DFT results

We ran r2SCAN molecular dynamics on one impact of a neutral 25 eV Xe atom on free monolayer of h-BN (incident along the normal, on a line that passes 0.71 Å from B at the top and 0.73 Å from N at the top, slab at 0 K, at the moment of the greatest force on the projectile) (remark: one trajectory, not a mean) and found that its instantaneous force on the projectile is 15.9 eV/Å, its d(projectile–nearest B) is 1.95 angstrom, its depth of the impinging particle referenced to the topmost atom of the host (positive downwards) is -1.49 angstrom and its E_kin of the projectile is 12.42 eV.

When one impact of a neutral 25 eV Ar atom on bare MgO(100) slab (incident along the normal, on a line that passes 1.09 Å from O at the top and 1.11 Å from Mg at the top, slab at 0 K, at the moment of the greatest force on the projectile) is calculated with r2SCAN molecular dynamics (remark: one trajectory, not a mean), the instantaneous force on the projectile is 27.4 eV/Å, the d(projectile–nearest Mg) is 1.67 angstrom and the depth of the impinging particle referenced to the topmost atom of the host (positive downwards) is -1.04 angstrom.

When one impact of a neutral 75 eV Ar atom on Si(100)-2×1 fully covered by F-Si-Si-F dimers (incident along the normal, on a line that passes 1.31 Å from Si 2.5 Å below the top and 0.63 Å from Si 3.9 Å below the top, slab at 0 K, at the moment of the greatest force on the projectile) is calculated with r2SCAN molecular dynamics (remark: one trajectory, not a mean), the instantaneous force on the projectile is 95.6 eV/Å, the d(projectile–nearest Si) is 1.30 angstrom and the E_kin of the projectile is 21.07 eV.

When one impact of a neutral 5 eV Cl atom on free sheet of graphene (incident along the normal, on a line that passes 1.10 Å from C at the top and 1.11 Å from C at the top, slab at 0 K, at the moment of the greatest force on the projectile) is calculated with r2SCAN molecular dynamics (remark: one trajectory, not a mean), the instantaneous force on the projectile is 10.0 eV/Å, the d(projectile–nearest C) is 2.02 angstrom, the depth of the impinging particle referenced to the topmost atom of the host (positive downwards) is -1.57 angstrom and the E_kin of the projectile is 0.76 eV.

When one impact of a neutral 25 eV Xe atom on bare W(110) surface (incident along the normal, on a line that passes 0.87 Å from W at the top and 0.84 Å from W 2.1 Å below the top, slab at 0 K, at the moment of the greatest force on the projectile) is calculated with r2SCAN molecular dynamics (remark: one trajectory, not a mean), the instantaneous force on the projectile is 45.6 eV/Å, the d(projectile–nearest W) is 1.88 angstrom, the depth of the impinging particle referenced to the topmost atom of the host (positive downwards) is -1.51 angstrom and the E_kin of the projectile is 8.27 eV.